formula & space group & theory & remark & energy of mixing from MgZrNi2In and CdZrNi2In in the Cmmm structure [meV/atom] \\
\hline
In2Ni4Zr2CdMg & Amm2, #38 & PET-OMat-S (machine-learned potential) & doubtful: the cell and its end members may not have kept one structure & -0.837 \\